DFT results

* RbOs2O6 (space group Fd-3m): r²SCAN+rVV10 lattice parameter a 10.081 angstrom [expt.: a = 10.114 Å (β-pyrochlore)]
* monoclinic KCu4AsS4 (space group P21, No. 4): BEEF-vdW lattice parameter a 6.664 angstrom, b 6.525 angstrom, cell parameter along the c axis 9.822 angstrom, interaxial angle β 103.89 degrees